Relaxed structures from a DFT study of the Sb vacancy at the Sb core of the 30° Shockley partial in AlSb (F-43m)

They can include metastable forms and reference structures, such as a clean host or a free molecule. Learned potentials proposed many of the starting structures, and made any amorphous part.

The defect in the dipole's cell (Al288Sb287, charge +1), relaxed in r2SCAN:
575
Lattice="23.3494 -21.4254 1.0394 22.1577 21.4254 -0.9375 0 0 17.4789" pbc="T T T"
Sb 13.612 10.238 -0.403
Al 16.151 11.121 -0.266
Al 31.304 11.197 -0.325
Sb 18.729 6.677 -0.218
Sb 26.32 6.675 -0.179
Al 21.259 7.557 -0.18
Al 28.834 7.576 -0.236
Sb 21.231 10.234 -0.195
Sb 28.803 10.254 -0.241
Al 23.756 11.12 -0.189
Sb 16.179 13.805 -0.235
Al 18.717 14.689 -0.159
Al 26.284 14.69 -0.187
Al 26.394 3.999 -0.118
Sb 23.763 13.797 -0.15
Sb 18.79 17.369 -0.06
Sb 26.325 17.361 -0.104
Al 24.007 0.427 0.037
Al 16.47 0.457 0.016
Al 21.329 18.271 -0.036
Al 14.019 -3.136 0.297
Al 29.272 -3.13 0.252
Sb 31.913 -7.582 0.421
Sb 34.462 -3.923 0.417
Al 34.442 -6.63 0.524
Al 11.578 -6.509 0.55
Sb 9.128 -7.564 0.648
Sb 11.455 -3.781 0.625
Al 6.689 -3.178 0.745
Al 37.02 -3.075 0.912
Sb 7.02 -0.529 0.941
Al 4.505 0.417 1.063
Sb 44.894 -0.474 1.189
Al 42.399 0.444 1.251
Sb 4.683 3.091 1.324
Sb 37.2 -0.415 1.383
Al 7.283 3.863 1.455
Sb 7.28 6.577 1.526
Al 37.581 4.088 1.62
Sb 37.62 6.752 1.665
Al 9.8 7.514 1.701
Sb 12.374 3.074 1.82
Sb 35.077 3.255 1.816
Al 32.59 7.641 1.807
Sb 32.564 10.305 1.832
Al 12.342 11.153 1.759
Al 14.955 3.969 1.943
Sb 14.895 6.654 1.862
Sb 30.1 6.687 1.94
Sb 17.422 10.228 1.931
Al 30.166 4.009 2.006
Sb 22.531 6.668 2.012
Al 17.437 7.545 1.954
Al 25.052 7.56 2.005
Sb 25.022 10.236 1.993
Al 19.956 11.116 1.987
Al 27.539 11.138 1.952
Sb 19.976 13.797 2.028
Sb 27.534 13.814 1.992
Al 22.506 14.688 2.044
Sb 32.747 -0.462 2.119
Sb 20.075 3.109 2.06
Sb 27.66 3.104 2.07
Al 22.601 3.993 2.077
Sb 22.572 17.367 2.14
Al 25.106 18.264 2.111
Sb 17.683 -0.452 2.242
Sb 25.307 -0.469 2.215
Al 20.206 0.438 2.219
Al 27.818 0.429 2.18
Al 12.958 0.525 2.23
Sb 20.41 -18.301 2.4
Al 22.937 -17.403 2.361
Sb 23.004 -14.727 2.448
Al 22.994 -6.7 2.446
Sb 22.928 -4.024 2.368
Al 17.84 -3.125 2.381
Al 25.453 -3.143 2.376
Al 17.976 -13.801 2.51
Al 25.537 -13.844 2.461
Sb 25.557 -11.165 2.486
Sb 17.977 -11.13 2.534
Al 20.498 -10.253 2.485
Al 28.095 -10.293 2.536
Sb 20.47 -7.579 2.461
Sb 28.08 -7.61 2.5
Al 15.392 -6.676 2.537
Sb 15.325 -4.004 2.467
Sb 30.566 -4.027 2.478
Al 33.09 -3.088 2.533
Al 30.609 -6.707 2.581
Al 35.056 0.714 2.629
Sb 33.17 -11.209 2.689
Al 12.907 -10.194 2.656
Sb 35.713 -7.572 2.74
Sb 12.86 -7.507 2.669
Al 10.146 -2.571 2.842
Al 7.888 -6.698 2.858
Al 38.259 -6.713 2.979
Sb 7.876 -4.032 2.95
Sb 38.322 -4.029 3.075
Al 8.608 -0.124 3.142
Al 40.883 -3.152 3.169
Sb 3.162 -0.483 3.204
Al 0.654 0.44 3.286
Sb 41.151 -0.481 3.413
Al 38.653 0.398 3.524
Sb 8.607 2.755 3.581
Sb 38.807 3.1 3.755
Sb 11.076 6.585 3.916
Al 36.359 7.65 3.855
Al 11.043 3.878 3.978
Al 33.874 4.187 4.008
Sb 33.83 6.827 3.999
Al 13.604 7.53 4.029
Sb 13.609 10.228 3.968
Al 31.308 11.158 4.04
Al 28.835 7.573 4.129
Sb 28.798 10.246 4.126
Al 16.146 11.122 4.105
Sb 16.17 13.81 4.137
Sb 16.246 3.101 4.172
Sb 31.432 3.105 4.178
Al 18.787 3.988 4.226
Al 26.391 3.993 4.247
Sb 18.719 6.663 4.154
Sb 26.322 6.669 4.186
Al 21.251 7.548 4.189
Sb 21.225 10.225 4.174
Al 23.751 11.113 4.181
Sb 23.756 13.789 4.222
Al 18.71 14.69 4.213
Al 26.276 14.681 4.195
Al 31.528 0.406 4.327
Sb 23.878 3.1 4.269
Sb 18.776 17.372 4.319
Sb 26.302 17.352 4.297
Al 21.316 18.273 4.333
Sb 21.517 -0.461 4.391
Sb 29.028 -0.471 4.407
Al 16.375 0.436 4.405
Al 24.029 0.427 4.383
Sb 24.197 -18.306 4.536
Al 26.749 -17.427 4.543
Al 21.646 -3.134 4.536
Sb 13.814 -0.49 4.546
Al 19.152 -17.402 4.596
Sb 26.805 -14.745 4.641
Al 21.742 -13.832 4.637
Sb 24.264 -7.594 4.638
Al 19.197 -6.692 4.64
Sb 19.129 -4.018 4.561
Sb 26.735 -4.04 4.582
Al 29.26 -3.136 4.627
Sb 19.22 -14.722 4.678
Al 29.355 -13.881 4.713
Sb 21.757 -11.153 4.666
Sb 29.373 -11.188 4.731
Al 24.285 -10.271 4.664
Al 16.712 -10.241 4.723
Sb 16.679 -7.572 4.702
Al 26.796 -6.719 4.669
Al 14.029 -3.168 4.655
Sb 14.192 -11.11 4.805
Al 31.905 -10.277 4.847
Sb 31.917 -7.578 4.789
Sb 11.475 -3.882 4.842
Sb 34.48 -3.92 4.781
Al 11.582 -6.595 4.854
Al 34.448 -6.629 4.889
Sb 9.121 -7.602 5.021
Al 6.656 -3.177 5.183
Al 35.109 0.715 5.245
Al 37.059 -3.108 5.261
Sb 6.971 -0.517 5.295
Al 4.465 0.428 5.378
Sb 44.859 -0.469 5.551
Al 42.35 0.444 5.642
Sb 37.424 -0.48 5.729
Sb 4.678 3.096 5.679
Al 7.278 3.873 5.705
Sb 7.277 6.587 5.84
Al 37.603 4.091 5.947
Sb 37.626 6.754 6.016
Sb 35.116 3.232 6.139
Al 9.797 7.519 6.062
Al 12.341 11.155 6.127
Sb 12.406 3.041 6.223
Sb 14.9 6.653 6.24
Al 32.583 7.637 6.212
Sb 32.564 10.294 6.217
Al 14.946 3.97 6.334
Al 30.155 4.007 6.344
Sb 30.092 6.683 6.308
Al 17.437 7.548 6.326
Sb 17.423 10.229 6.298
Al 27.529 11.107 6.325
Sb 20.081 3.106 6.426
Sb 27.651 3.101 6.438
Al 22.604 3.988 6.444
Sb 22.529 6.663 6.38
Al 25.05 7.548 6.371
Sb 25.011 10.221 6.362
Al 19.957 11.114 6.356
Sb 19.974 13.794 6.394
Sb 27.512 13.775 6.369
Al 22.502 14.687 6.413
Sb 32.958 -0.402 6.476
Sb 22.554 17.366 6.51
Al 25.076 18.277 6.49
Sb 17.735 -0.464 6.56
Sb 25.276 -0.475 6.593
Al 20.243 0.435 6.553
Al 27.776 0.426 6.574
Al 22.929 -17.403 6.725
Sb 22.922 -4.027 6.734
Al 17.855 -3.137 6.736
Al 25.446 -3.147 6.745
Sb 20.398 -18.301 6.771
Sb 22.999 -14.725 6.816
Al 25.534 -13.841 6.82
Sb 20.466 -7.58 6.827
Al 22.99 -6.702 6.814
Sb 15.35 -4.037 6.816
Sb 30.589 -4.004 6.842
Al 12.61 0.423 6.808
Al 17.98 -13.8 6.871
Sb 25.556 -11.16 6.852
Sb 17.977 -11.13 6.899
Al 20.496 -10.253 6.851
Al 28.096 -10.286 6.902
Sb 28.087 -7.599 6.868
Al 15.41 -6.708 6.893
Al 30.619 -6.69 6.947
Al 33.12 -3.054 6.89
Al 12.923 -10.252 7
Sb 12.893 -7.584 6.976
Sb 33.168 -11.206 7.055
Sb 35.708 -7.57 7.111
Al 7.865 -6.763 7.237
Al 10.375 -3.266 7.215
Sb 7.862 -4.112 7.338
Al 38.252 -6.709 7.358
Sb 38.302 -4.023 7.47
Al 40.858 -3.138 7.546
Sb 3.139 -0.466 7.544
Al 0.641 0.448 7.627
Al 7.995 0.435 7.607
Sb 41.056 -0.457 7.816
Sb 10.369 -0.674 7.886
Al 38.547 0.481 7.973
Sb 8.473 3.069 7.981
Sb 38.781 3.16 8.139
Al 36.364 7.62 8.223
Al 11.056 3.903 8.334
Sb 11.068 6.606 8.288
Sb 13.609 10.237 8.336
Al 33.871 4.056 8.354
Sb 33.856 6.726 8.358
Al 13.602 7.541 8.396
Al 31.295 11.14 8.417
Sb 16.284 3.105 8.538
Sb 31.395 3.127 8.538
Sb 18.733 6.677 8.523
Al 28.828 7.551 8.503
Sb 21.228 10.232 8.545
Sb 28.791 10.221 8.499
Al 16.149 11.12 8.473
Sb 16.175 13.804 8.503
Al 31.605 0.463 8.619
Sb 23.878 3.096 8.641
Al 18.806 4.003 8.595
Al 26.391 3.989 8.619
Sb 26.313 6.662 8.558
Al 21.261 7.556 8.559
Al 23.753 11.117 8.551
Sb 23.752 13.793 8.593
Al 18.711 14.689 8.578
Al 26.271 14.685 8.564
Sb 29.096 -0.462 8.743
Sb 18.775 17.37 8.678
Sb 26.299 17.359 8.657
Al 21.309 18.275 8.702
Sb 14.108 -0.5 8.839
Sb 21.503 -0.463 8.764
Al 16.563 0.446 8.764
Al 24.012 0.422 8.761
Sb 24.193 -18.3 8.898
Al 26.741 -17.412 8.902
Sb 19.13 -4.023 8.93
Al 21.645 -3.137 8.906
Al 19.146 -17.39 8.969
Sb 26.8 -14.735 9.002
Al 21.737 -13.826 9.006
Sb 21.753 -11.148 9.037
Al 24.283 -10.268 9.032
Sb 24.263 -7.589 9.008
Al 19.195 -6.697 9.01
Al 26.797 -6.712 9.036
Sb 26.738 -4.032 8.95
Al 14.125 -3.181 9.029
Al 29.268 -3.132 8.99
Sb 19.213 -14.712 9.051
Al 29.357 -13.895 9.061
Sb 29.373 -11.197 9.091
Al 16.709 -10.258 9.095
Sb 16.68 -7.587 9.074
Sb 14.19 -11.138 9.176
Al 31.902 -10.276 9.213
Sb 31.912 -7.577 9.158
Al 11.681 -6.862 9.241
Sb 34.463 -3.919 9.156
Al 34.442 -6.627 9.261
Sb 11.696 -4.238 9.266
Sb 9.134 -7.635 9.393
Al 6.649 -3.15 9.532
Al 37.021 -3.071 9.649
Sb 6.719 -0.467 9.75
Al 4.267 0.466 9.805
Sb 44.876 -0.468 9.899
Al 42.384 0.449 9.976
Sb 37.205 -0.41 10.121
Sb 4.618 3.125 10.068
Al 7.197 3.973 10.159
Sb 7.25 6.658 10.245
Al 37.578 4.099 10.363
Sb 37.612 6.766 10.413
Al 9.795 7.535 10.438
Al 32.588 7.614 10.549
Al 12.342 11.162 10.496
Sb 12.45 3.061 10.56
Sb 35.077 3.256 10.558
Sb 14.916 6.675 10.601
Sb 32.571 10.269 10.573
Al 14.974 3.997 10.685
Al 30.162 3.995 10.748
Sb 30.095 6.67 10.681
Al 17.449 7.562 10.693
Al 25.053 7.553 10.744
Sb 17.428 10.241 10.67
Sb 25.015 10.227 10.732
Al 19.96 11.122 10.727
Al 27.533 11.113 10.691
Sb 27.525 13.784 10.729
Sb 20.092 3.11 10.798
Sb 27.655 3.096 10.81
Al 22.61 3.994 10.815
Sb 22.533 6.668 10.751
Sb 19.97 13.802 10.767
Al 22.496 14.69 10.784
Sb 10.446 -0.681 10.854
Sb 32.747 -0.46 10.86
Al 27.811 0.422 10.92
Sb 22.543 17.368 10.882
Al 25.064 18.274 10.855
Sb 17.788 -0.462 10.972
Sb 25.297 -0.473 10.954
Al 12.843 0.434 10.98
Al 20.276 0.44 10.951
Sb 20.401 -18.297 11.134
Al 22.926 -17.395 11.089
Sb 22.919 -4.024 11.109
Al 17.887 -3.135 11.121
Al 25.447 -3.147 11.117
Sb 22.999 -14.72 11.182
Al 25.533 -13.837 11.189
Sb 25.552 -11.159 11.22
Al 20.492 -10.252 11.226
Sb 20.461 -7.576 11.205
Sb 28.077 -7.609 11.235
Al 22.988 -6.701 11.186
Sb 15.393 -4.046 11.211
Sb 30.563 -4.024 11.217
Al 17.973 -13.799 11.252
Sb 17.97 -11.128 11.281
Al 28.093 -10.293 11.265
Al 15.428 -6.717 11.274
Al 30.607 -6.705 11.318
Al 33.089 -3.087 11.272
Sb 33.167 -11.192 11.425
Al 12.946 -10.314 11.405
Sb 12.943 -7.668 11.421
Al 10.42 -3.303 11.411
Al 35.059 0.716 11.371
Sb 35.713 -7.564 11.478
Al 7.878 -6.747 11.592
Al 38.259 -6.708 11.717
Sb 7.887 -4.086 11.67
Sb 38.319 -4.025 11.815
Al 40.879 -3.146 11.911
Al 8.171 0.389 11.892
Sb 3.026 -0.469 11.964
Al 0.551 0.455 12.037
Sb 41.158 -0.475 12.155
Al 38.657 0.403 12.266
Sb 8.518 3.04 12.329
Sb 38.806 3.107 12.498
Sb 11.08 6.608 12.646
Al 36.36 7.65 12.626
Al 11.087 3.903 12.678
Sb 33.83 6.824 12.748
Sb 13.612 10.245 12.705
Al 33.874 4.184 12.753
Al 13.61 7.549 12.759
Al 16.15 11.132 12.844
Al 31.309 11.137 12.775
Sb 16.283 3.114 12.9
Sb 31.431 3.103 12.922
Sb 18.735 6.679 12.891
Sb 26.321 6.665 12.928
Al 21.262 7.558 12.929
Al 28.835 7.563 12.87
Sb 21.232 10.235 12.913
Sb 28.798 10.233 12.865
Al 23.756 11.12 12.92
Sb 16.17 13.818 12.878
Al 26.279 14.69 12.923
Sb 23.878 3.099 13.012
Al 18.807 4.004 12.962
Al 26.391 3.99 12.989
Sb 23.759 13.797 12.958
Al 18.709 14.695 12.955
Sb 26.321 17.364 13.006
Sb 29.023 -0.471 13.149
Al 16.509 0.449 13.122
Al 24.036 0.425 13.134
Al 31.525 0.404 13.07
Sb 18.77 17.376 13.062
Al 21.307 18.279 13.082
Sb 14.038 -0.473 13.2
Sb 21.527 -0.46 13.154
Sb 24.161 -18.295 13.277
Al 19.152 -17.398 13.339
Al 26.704 -17.395 13.29
Sb 19.133 -4.017 13.327
Sb 26.731 -4.043 13.324
Al 21.65 -3.134 13.289
Sb 19.219 -14.718 13.422
Sb 26.787 -14.72 13.382
Al 21.742 -13.83 13.379
Sb 21.755 -11.151 13.408
Al 24.285 -10.272 13.406
Sb 24.261 -7.593 13.381
Al 19.197 -6.691 13.395
Al 26.796 -6.723 13.41
Al 14.109 -3.149 13.376
Al 29.257 -3.137 13.368
Al 29.335 -13.853 13.459
Sb 29.367 -11.167 13.472
Al 16.709 -10.241 13.48
Sb 16.679 -7.571 13.472
Sb 31.916 -7.571 13.529
Sb 34.481 -3.917 13.521
Sb 14.191 -11.111 13.611
Al 31.904 -10.269 13.588
Al 11.669 -6.766 13.597
Al 34.449 -6.625 13.629
Sb 11.65 -4.121 13.606
Sb 9.146 -7.63 13.746
Al 6.675 -3.139 13.879
Al 37.06 -3.106 14.003
Sb 6.788 -0.46 14.035
Al 35.113 0.714 13.985
Al 4.319 0.457 14.131
Sb 44.845 -0.465 14.334
Al 42.339 0.444 14.402
Sb 4.629 3.119 14.42
Sb 37.43 -0.479 14.471
Al 7.211 3.953 14.501
Sb 7.258 6.642 14.604
Al 37.605 4.092 14.699
Sb 37.629 6.755 14.78
Al 9.8 7.527 14.798
Sb 10.294 -0.603 14.889
Sb 12.45 3.069 14.915
Sb 35.119 3.231 14.883
Al 12.342 11.16 14.867
Al 14.967 4.001 15.044
Sb 14.916 6.678 14.967
Al 32.584 7.649 14.958
Sb 17.431 10.242 15.037
Sb 32.564 10.31 14.966
Al 30.156 4.012 15.087
Sb 22.533 6.668 15.121
Sb 30.094 6.69 15.053
Al 17.449 7.564 15.06
Al 25.054 7.555 15.111
Sb 25.017 10.229 15.101
Al 19.964 11.123 15.095
Al 27.536 11.12 15.059
Sb 19.982 13.802 15.134
Sb 27.527 13.79 15.092
Sb 32.959 -0.402 15.216
Sb 20.085 3.111 15.169
Sb 27.652 3.103 15.181
Al 22.608 3.993 15.187
Al 22.51 14.694 15.151
Sb 22.571 17.372 15.243
Al 25.098 18.279 15.212
Sb 17.746 -0.453 15.336
Sb 25.274 -0.473 15.347
Al 12.654 0.418 15.296
Al 20.252 0.441 15.323
Al 27.775 0.428 15.321
Sb 20.393 -18.3 15.517
Al 22.922 -17.399 15.48
Sb 22.923 -4.025 15.486
Al 17.848 -3.126 15.502
Al 25.447 -3.147 15.491
Sb 22.999 -14.722 15.561
Al 17.982 -13.797 15.62
Al 25.534 -13.838 15.576
Sb 25.557 -11.158 15.598
Al 20.498 -10.252 15.599
Sb 20.466 -7.577 15.58
Sb 28.089 -7.601 15.613
Al 22.99 -6.701 15.56
Sb 15.333 -4.007 15.597
Sb 30.589 -4.004 15.583
Al 33.12 -3.054 15.631
Sb 17.977 -11.126 15.654
Al 28.098 -10.289 15.656
Al 15.394 -6.679 15.655
Al 30.62 -6.69 15.689
Al 10.378 -3.091 15.748
Sb 33.169 -11.199 15.795
Al 12.912 -10.197 15.806
Sb 12.867 -7.515 15.848
Sb 35.709 -7.566 15.852
Al 7.881 -6.736 15.938
Sb 7.907 -4.087 16.01
Al 38.253 -6.707 16.1
Sb 38.303 -4.022 16.212
Al 8.236 0.381 16.202
Al 40.86 -3.139 16.294
Sb 3.164 -0.469 16.35
Al 0.661 0.443 16.411
Sb 41.058 -0.461 16.575
Al 38.55 0.474 16.72
Sb 8.495 3.035 16.689
Sb 38.787 3.15 16.882
Al 11.05 3.906 16.998
Sb 11.076 6.607 17.019
Al 36.36 7.64 16.979
Al 33.873 4.063 17.095
Sb 33.856 6.736 17.103
Al 13.607 7.542 17.125
Sb 16.268 3.117 17.266
Sb 31.397 3.132 17.279
Al 18.798 4.003 17.334
Al 31.609 0.467 17.359
Sb 23.879 3.102 17.385
Sb 13.958 -0.472 17.503
Sb 21.493 -0.459 17.533
Sb 29.101 -0.46 17.484
Sb 24.198 -18.302 17.649
Al 19.149 -17.394 17.717
Al 26.747 -17.417 17.668
Sb 24.269 -7.59 17.75
Sb 19.123 -4.014 17.689
Sb 26.744 -4.032 17.692
Al 21.641 -3.132 17.656
Sb 19.219 -14.716 17.793
Sb 26.805 -14.74 17.758
Al 29.362 -13.903 17.846
Al 21.742 -13.829 17.753
Sb 21.76 -11.151 17.779
Al 24.288 -10.269 17.778
Al 16.704 -10.238 17.844
Sb 16.668 -7.565 17.83
Al 19.189 -6.69 17.761
Al 26.801 -6.711 17.779
Sb 29.376 -11.204 17.851
Sb 14.184 -11.11 17.954
Al 31.904 -10.281 17.959
